Formula & Space group & System & Method & Remark & Surface formation energy [J/m2] \\
\hline
NiAl₂(1 0 0) slab & I4/mmm, no. 139 & 6.0 Å film & HSE & doubtful: it includes the strain energy of another functional's geometry & 1.6 \\